Simulation summary

Task: estimate the RPBE ΔSCF on r2SCAN+rVV10 geometries result for a Cl atom (bonded to 3 Ru of the surface) of adsorbed atomic Cl on (2×2)-O_hcp/Ru(0001) at θ_O = 0.25 (coverage 0.99 per nm²) (remark: not checked against measurements).
Answer: Cl 2p3/2 binding energy shift relative to Cl bonded to H in gas-phase HCl (work function of the adsorbate-free surface added) -3.60 eV

Q: What does binary-encounter-Bethe (BEB) theory on Hartree-Fock orbitals with an ωB97M-V threshold give for gaseous PBr2 (name: phosphorus dibromide) (remark: not checked against measurements)?
A: The 10 eV total electron ionisation (EI) cross-section is 0.194 Å², the 12 eV total electron ionisation (EI) cross-section is 0.677 Å², the 15 eV total electron ionisation (EI) cross-section is 2.41 Å², the 20 eV total electron ionisation (EI) cross-section is 5.35 Å², the 30 eV total electron ionisation (EI) cross-section is 8.81 Å² and the 50 eV total electron ionisation (EI) cross-section is 11.1 Å².

Q: What does harmonic transition-state theory on RPBE//rev-vdW-DF2 give for the reaction Ir(EtCp)(chd)* + O* → Ir(EtCp)* + cyclo[CH(O)CHCH2CH2CHCH]* on Ir(211) (chd: 1,3-cyclohexadiene) (remark: the path may rise further; the barrier may be too low, as DFT didn't follow the whole path; a much lower path may exist; only an estimate, as no saddle converged)?
A: The 200 °C forward rate constant per site at unit coverages, log10(k/s⁻¹) is -16.7, the 300 °C forward rate constant per site at unit coverages, log10(k/s⁻¹) is -11.3, the 400 °C forward rate constant per site at unit coverages, log10(k/s⁻¹) is -7.5 and the log10 k_b (s⁻¹ per site, unit coverages) at 300 °C is -11.7.

Task: estimate the r2SCAN+rVV10 result for the band of the bend of CH bonded to two C and Ru (mixed with the C-C stretch of CH bonded to two C and Ru; wag of CH2 bonded to two C; the 2nd highest in wavenumber of 5 such; one mode per cell) at the reacting site after the step O-H* + Ru(EtCp)(dmpd) → O-Ru(EtCp)* + Hdmpd (dmpd = 2,4-dimethylpentadienyl) on α-cristobalite SiO2(101) with a single-silanol density of 4.9 nm⁻² (1.6 nm² cell) (remark: not checked against measurements; the product may have lower forms).
Answer: IR band intensity per simulation cell (electric field along the surface normal) 2.9 km/mol